DFT results

| compound | system | theory | remark | d(Si-O) of the new bond, product [angstrom] | d(H-O) of the new bond, product [angstrom] |
|---|---|---|---|---|---|
| non-crystalline SiO2 with 4.1 surface OH per nm² | reaction O-H* + SiCl4 → O-SiCl3* + HCl (first ligand exchange), surface cell area 1.45 nm² | r2SCAN+rVV10 | one patch of a glass that a learned potential made | 1.63 | 0.97 |